VPd2 (Immm)
functional: WC
D(E) averaged from about 0.4 eV below to about 0.4 eV above EF: 0.849 states/eV per atom

Po₂Bi₂S, 2D slab, two layers, turned 180°, Po over Po
functional: HSE06+D3
ionisation energy: 5.08 eV

Y2MnRh2 (Immm)
functional: BEEF-vdW
magnetic moment per atom: 0.81 μB/atom

Ta₄V₂FeRu (P4/mmm), 2 + 2 superlattice
functional: PBEsol
magnetic moment per atom: 0.03 μB/atom

Nb3Ta2Mo2 (R-3m)
functional: BEEF-vdW
ΔHf: -0.10 eV/atom

MgZnSi (P4₂/mmc), 1 + 1 superlattice
functional: r2SCAN
elastic Debye temperature θD: 424.3 K

MoPtSi (Pnma)
functional: r2SCAN
average volume per atom: 14.4 Å^3/atom

ordered Ba₀.₅Ca₀.₅Mg₂Sb₂ (Cmmm), 1 + 1 superlattice
functional: LDA
average volume per atom: 27.5 Å^3/atom

HfAuGeSi (P4/nmm)
functional: PBEsol
D(E) averaged from about 0.4 eV below to about 0.4 eV above EF: 0.404 states/eV per atom

CoAgPtNiAl₄ (Pmmm), 1 + 1 superlattice
functional: rVV10
D(E) averaged from about 0.4 eV below to about 0.4 eV above EF: 0.443 states/eV per atom
spin polarization ratio near the Fermi energy: -8.50 %
highest spin moment of any atom: 0.448 μ_B

ordered ZnTe₀.₂₅S₀.₂₅Se₀.₅ (I4̄), 1 + 1 superlattice
functional: r2SCAN
average volume per atom: 23.2 Å^3/atom

NbNi (P4/mmm)
functional: r2SCAN
calculated density: 8.981 g/cc
mean nearest-neighbour distance: 2.700 angstrom
a: 2.720 angstrom
c: 3.789 angstrom
average distance between Ni and its 14 nearest neighbours: 2.861 angstrom

ordered TlAgSe₀.₅S₀.₅ (P2₁/m), 2 + 2 superlattice
functional: HSE06
median energy of optical excitations: 4.091 eV

La₂NiPtGe₄ (Amm2), 1 + 1 superlattice
functional: r2SCAN
calculated density: 8.424 g/cc
mean nearest-neighbour distance: 2.624 angstrom
a: 4.332 angstrom
lattice constant b: 4.370 angstrom
c: 17.12 angstrom
average distance between Ni and its 5 nearest neighbours: 2.413 angstrom

LaZnAlGaGe (P4mm), 2 + 2 superlattice
functional: PBEsol
D(E) averaged from about 0.4 eV below to about 0.4 eV above EF: 0.445 states/eV per atom

MnFeCo₆Ga₄ (Cmmm), 2 + 2 superlattice
functional: r2SCAN
magnetic moment per atom: 0.94 μB/atom

Nb₂Ta₂Co₆AgIr (R3m), 1 + 1 superlattice
functional: HSE06
theoretical Eg: 0.00 eV

Y₆Ga₂CN (P4/mmm), 1 + 1 superlattice
functional: MVS
D(E) averaged from about 0.4 eV below to about 0.4 eV above EF: 0.294 states/eV per atom

CoNiSn (Cmcm)
functional: PBEsol
calculated density: 9.802 g/cc
mean nearest-neighbour distance: 2.489 angstrom
a: 4.231 angstrom
lattice constant b: 7.319 angstrom
c: 5.172 angstrom
average distance between Sn and its 10 nearest neighbours: 2.631 angstrom

inverse Heusler Mn₂CoGe (F4̄3m)
functional: PBEsol
remark: doubtful
theoretical Eg: 0.00 eV

HgP2 (P63/mmc)
functional: PET-MAD-S 1.6 (machine-learned potential)
ΔHf: 0.04 eV/atom

TiTaBi (P4/nmm)
functional: PBEsol
bulk modulus K: 133 GPa

ordered TiNiSi₀.₅Ge₀.₅ (P2₁/m), 2 + 2 superlattice
functional: r2SCAN+rVV10
average volume per atom: 13.2 Å^3/atom

Hf₂CoPt (P2₁/m)
functional: PBEsol
ΔHf: -0.77 eV/atom